Compound; Space group; Case; Method; Remark; a_iso(⁹¹Zr) [MHz]
monoclinic zirconium dioxide; #14; complex formed by a Ge dopant on a Zr site and an O monovacancy (Ge(Zr)–V(O)), charge -1, spin 1/2, on the O site with 3 Zr at a mean 2.09 Å, about C1 symmetry, nucleus: Zr with 6 O at 2.04 to 2.28 Å, 2.89 Å from the atom with the most spin; DD-PBE0 on HSE06 geometries; "the isotropic part is numerically unsure by about 3 MHz; the isotropic part lacks core polarization"; -17.6